Simulation summary

- YMgLa2 (Fm-3m): HSE06 DOS within ~0.2 eV of EF 0.999 states/eV per atom, average vF 3.785 10⁵ m/s, Voigt–Reuss–Hill shear modulus 14.63 GPa, Young's modulus (Voigt–Reuss–Hill average) 38.32 GPa, elastic modulus C11 37.72 GPa, elastic modulus C12 31.39 GPa
- LaYAgCu (P4mm): TPSS DOS within ~0.2 eV of EF 0.935 states/eV per atom, average vF 3.640 10⁵ m/s